## dissociative electron capture by gaseous InH₃(OH₂) to form atomic hydrogen and InH₂(OH₂)⁻ (a loose cluster of fragments)
r²SCAN-D4//ωB97X-D3(BJ) results
remark: not checked against measurements
thermodynamic threshold energy at 0 K: 1.54 eV

## B⁺ production in the gas phase through e⁻ + BI → B⁺ + I + 2e⁻
PBE0-D3(BJ)//ωB97X-D3(BJ) results
remark: not checked against measurements
thermodynamic threshold energy at 0 K: 12.12 eV

## gas-phase dissociative electron attachment e⁻ + HfI(NMe2)3 → Hf(NMe2)3⁻ + I
r²SCAN-D4//ωB97X-D3(BJ) results
remark: not checked against measurements
thermodynamic threshold energy at 0 K: 4.16 eV

## Br⁻ + ScCl₂⁺ ion-pair channel of gas-phase ScCl₂Br under electron impact
PBE0-D3(BJ)//ωB97X-D3(BJ) results
remark: not checked against measurements
thermodynamic threshold energy at 0 K: 8.30 eV

## dissociative ionization of gaseous SbH₂Br into SbH₂ + Br⁺ + 2 e⁻ by electron impact
r²SCAN-D4//ωB97X-D3(BJ) results
remark: not checked against measurements
thermodynamic threshold energy at 0 K: 14.52 eV

## CrOCl₃⁻ formation by electron attachment to gas-phase CrOCl₄ with loss of a neutral chlorine atom
r²SCAN-D4//ωB97X-D3(BJ) results
remark: not checked against measurements
thermodynamic threshold energy at 0 K: -3.12 eV

## SiH₃O⁻ formation from gaseous TaCl₄(OSiH₃) by electron-induced ion-pair dissociation, leaving TaCl₄⁺
ωB97M-V//ωB97X-D3(BJ) results
remark: not checked against measurements
thermodynamic threshold energy at 0 K: 8.71 eV

## gas-phase ion-pair formation e⁻ + BMe(NMe2) → BMe⁺ + NMe2⁻ + e⁻
B2GP-PLYP-D3(BJ)//ωB97X-D3(BJ) results
remark: not checked against measurements
thermodynamic threshold energy at 0 K: 12.36 eV

## gas-phase reaction e + (InBr₃)2 → InBr₃⁺ + InBr₃ + 2e (dissociative ionisation)
B2GP-PLYP-D3(BJ)//ωB97X-D3(BJ) results
remark: not checked against measurements
thermodynamic threshold energy at 0 K: 11.49 eV

## SiOBr⁻ formation by electron attachment to gas-phase SiOClBr with loss of a neutral chlorine atom
CCSD(T)//ωB97X-D3(BJ) results
remark: not checked against measurements
thermodynamic threshold energy at 0 K: 0.95 eV

## gas-phase dissociative ionization e⁻ + Mn(MeCp)(CO)3 → Mn(MeCp)(CO)2⁺ + CO + 2 e⁻
r²SCAN-D4//ωB97X-D3(BJ) results
remark: the double hybrid and the other functionals disagree
thermodynamic threshold energy at 0 K: 9.46 eV

## the gas-phase ion-pair formation e⁻ + HfCl(NH3) → Hf(NH3)⁺ + Cl⁻ + e⁻
ωB97M-V//ωB97X-D3(BJ) results
remark: not checked against measurements
thermodynamic threshold energy at 0 K: 7.22 eV